First-principles data

[LDA] perovskite superlattice with CaTiO3 and CaHfO3 layered parallel to the (111) plane, stress-free P21/c phase, 3/1 cation-plane repeat, referred to the pseudocubic cell with a ≤ b ≤ c (remark: the same calculation in PBEsol on the r2SCAN+rVV10 structure missed its lab check): a-axis high-frequency permittivity ε∞ = 5.75, b-axis optical permittivity = 5.77, ε^∞_cc = 5.77
[PBEsol] perovskite SrHfO3 with 1 In for Hf and 1 Nb for Hf in 8 formula units, lowest arrangement found, stress-free, space group P-1, pseudocubic axes a ≤ b ≤ c (remark: the same calculation in PBEsol on the r2SCAN+rVV10 structure missed its lab check): a-axis high-frequency permittivity ε∞ = 4.53, b-axis optical permittivity = 4.56, ε^∞_cc = 4.53
[PBEsol] SrTiO3 (perovskite, 8 f.u. cell, 4 Ba in place of Sr), one quasi-random cell, (110) film clamped to the lattice of SrRuO3, space group Cc, pseudocubic axes a ≤ b (remark: the same calculation in PBEsol on the r2SCAN+rVV10 structure missed its lab check; functionals give different space groups; for one orientation of the dopants): a-axis high-frequency permittivity ε∞ = 6.08, b-axis optical permittivity = 6.08, ε^∞_cc = 6.36
[PBEsol] Be-substituted rocksalt CaO (2 Be_Ca per 16-f.u. cell), single SQS realization in space group P-1, no external stress, a ≤ b ≤ c in the pseudocubic frame (remark: the same calculation in PBEsol on the r2SCAN+rVV10 structure missed its lab check): a-axis high-frequency permittivity ε∞ = 3.69, b-axis optical permittivity = 3.70, ε^∞_cc = 3.69